Crystal & Case & Theory & Ionization potential [eV] \\
\hline
Sn$_2$TiZrSe$_8$ & two-dimensional crystal & HSE06 & 6.3 \\